Simulation summary

compound & space group & method & result \\
\hline
TaPd$_7$ & I4/mmm, No. 139 & r2SCAN meta-GGA & bandgap calculated with spin–orbit coupling (SOC) 0.00 eV \\
Y2Rh5Zn2Sn & P4/mbm & r2SCAN meta-GGA & electric field gradient V$_{zz}$ at Sn 1.42 ×10²¹ V/m²; asymmetry parameter η of the Sn EFG tensor 0.00 \\
SrCa$_7$Mn$_7$TiO$_{22}$ & Cm, No. 8 & r²SCAN+U & electric field gradient V$_{zz}$ at Sr 8.90 ×10²¹ V/m²; asymmetry parameter η of the Sr EFG tensor 0.45; abs(C$_Q$) for Sr 65.6 MHz; Sr NQR frequency ν$_{NQR}$ (highest line) 10.8 MHz; electric field gradient V$_{zz}$ at Ti 6.44 ×10²¹ V/m²; asymmetry parameter η of the Ti EFG tensor 0.08 \\
Na$_2$V$_3$O$_5$(PO$_4$)$_2$ & Pccn, No. 56 & r²SCAN+U shifted to the HSE06 gap & refractive index along the a axis at 589 nm 2.30; n (E ∥ b, λ = 589 nm) 1.92; refractive index along the c axis at 589 nm 2.02 \\
MgZrCuAu & F-43m & r2SCAN meta-GGA & ⟨q$_{Bader}$⟩(Mg) 1.58 e; ⟨q$_{Bader}$⟩(Zr) 1.58 e; ⟨q$_{Bader}$⟩(Cu) -1.01 e; ⟨q$_{Bader}$⟩(Au) -2.15 e \\
Au₂Cs₂Te₄U & C2/m, no. 12 & r²SCAN+rVV10 & electric field gradient V$_{zz}$ at Cs 4.55 ×10²¹ V/m²; asymmetry parameter η of the Cs EFG tensor 0.41; abs(C$_Q$) for Cs 0.377 MHz; Cs NQR frequency ν$_{NQR}$ (highest line) 0.079 MHz \\
C$_6$H$_8$MnO$_4$S$_2$ & P2$_1$2$_1$2, No. 18 & r²SCAN+rVV10 shifted to the HSE06 gap & refractive index along the a axis at 589 nm 1.72; n (E ∥ b, λ = 589 nm) 1.83; refractive index along the c axis at 589 nm 1.73 \\
Y$_6$NiTe$_5$ & C2/m, No. 12 & r²SCAN+rVV10 & tellurium 5p occupation number per atom 4.6; occupied Te 5p band center relative to the Fermi level -3.88 eV \\
Mn$_2$Ge$_3$O$_8$ & C2/m, No. 12 & r²SCAN+U & magnetic moment 0.00 μ_B/atom \\
YCuHfS$_4$ & Imma, No. 74 & GW (G0W0 from HSE06) & quasiparticle residue at the top of the valence band 0.75; Z(CBM) 0.80 \\
Yb$_5$Ir$_3$ & P4/ncc, No. 130 & r2SCAN meta-GGA & Yb 5d partial density of states at the Fermi level per eV per Yb atom 0.27; Yb 4f partial density of states at the Fermi level per eV per Yb atom 3.50; Ir 5d partial density of states at the Fermi level per eV per Ir atom 0.34 \\
LiHg$_2$Br$_5$ & P1, No. 1 & r²SCAN+rVV10 & distance between the nearest mercury and bromine atoms 2.44 Å; distance between the nearest lithium and bromine atoms 2.68 Å \\